First-principles data

Crystal & Symmetry & System & Theory & Result \\
\hline
Zr$_{4}$TiSiSb$_{2}$ & I4/mcm & - & r2SCAN & mean Bader basin volume (Zr) 16.8 Å³; mean Bader basin volume (Ti) 13.4 Å³; mean Bader basin volume (Si) 21.0 Å³; mean Bader basin volume (Sb) 30.0 Å³ \\
Sn$_{2}$GeF$_{8}$ & C2/m & 119Sn Mössbauer spectrum & r2SCAN+rVV10 & isomer shift against CaSnO3 or SnO2 (Sn) 3.85 mm/s; quadrupole splitting (Sn) 1.95 mm/s; field gradient Vzz (Sn) -23.4 ×10²¹ V/m²; field gradient's asymmetry (Sn) 0.20 \\
TlYIn$_{2}$Br$_{6}$ & R3 & - & r2SCAN+rVV10 & elastic constant (C11) 28.3 GPa; elastic constant (C12) 21.6 GPa; elastic constant (C13) 9.6 GPa; elastic constant (C33) 8.3 GPa; elastic constant (C44) 5.0 GPa; elastic constant (C14) -2.0 GPa \\
Y$_{2}$AuGa & P2$_{1}$/m & - & r2SCAN & unscreened plasma energy of free electrons 2.48 eV; least unscreened plasma energy over polarisations 1.34 eV; lowest plasmon 13.12 eV; plasmonic quality −ε1/ε2 at 633 nm 0.28; sunlight absorbed by an opaque piece 43 %; daylight through a 10 nm film 34 % \\
Sr$_{2}$InSnSe$_{5}$ & Cmc2$_{1}$ & - & r2SCAN+rVV10 & states at the Fermi level 0.43 per eV per atom \\
C$_{8}$H$_{8}$N$_{2}$S$_{2}$ & P2$_{1}$/c & - & r2SCAN+rVV10 & hole mass (along a) 2.0 m_e; hole mass (normal to the ab plane) 13 m_e; hole mass (along b) 28 m_e \\
Na$_{3}$MnF$_{7}$ & Cm & - & HSE06 & computed least direct gap 3.50 eV \\
BaAs & C2/m & - & r2SCAN+rVV10 shifted to the HSE06 gap & refractive index at long wavelengths 3.21; electronic permittivity 10.3; refractive index at 589 nm 3.24; birefringence at long wavelengths 0.406; birefringence at 589 nm 0.546; onset of direct absorption at 1 per μm 0.81 eV \\
LaN2 & C2/c & - & r2SCAN & wavelength (dip in reflectance) 490 nm; reflectance (dip in reflectance) 19 % \\
Na$_{2}$InNpCl$_{8}$ & P$\bar{1}$ & - & r2SCAN+rVV10 & mean electron mass 0.72 m_e \\
C$_{12}$H$_{23}$Al$_{2}$NO & P$\bar{1}$ & - & HSE06 & computed band gap 5.0 eV \\
NaLiPuO$_{3}$ & P2$_{1}$/m & - & r2SCAN shifted to the HSE06 gap & refractive index at long wavelengths 1.97; electronic permittivity 3.87; refractive index at 589 nm 2.07; birefringence at long wavelengths 0.307; birefringence at 589 nm 0.426; Abbe number 8.3 \\